Within MS1, CrWNb2C2 (space group P4mm, no. 99) is found to have a DOS within ~0.4 eV of EF of 0.493 states/eV per atom.
Within HSE06, Li on the Zn site in ZnNi4U (space group F-43m, no. 216) (1 out of 4) is found to have a DOS within ~0.4 eV of EF of 0.687 states/eV per atom.